First-principles data

Task: estimate the r2SCAN result for tetragonal lanthanum niobium nitride (La4NbN5) (space group No. 79).
Answer: states at the Fermi level per eV per atom of its element (La 5d) 0.56, states at the Fermi level per eV per atom of its element (La 4f) 0.080, states at the Fermi level per eV per atom of its element (Nb 4d) 0.28 and states at the Fermi level per eV per atom of its element (N 2p) 0.064